Calculated properties

r2SCAN+D3(BJ) run on Al2GeO5 [No. 63] (remark: without LO-TO splitting) finished: highest phonon wavenumber at q = 0 (without LO–TO splitting) = 932 1/cm